Calculations on CdZnTe2 [P-4m2, #115] with r²SCAN+rVV10 yield a temperature derivative of thermal pressure in the a direction at room temperature of 1.0 MPa/K, a thermal pressure coefficient along the b axis at room temperature of 1.0 MPa/K and a ∂P_c/∂T at constant strain at room temperature of 0.96 MPa/K.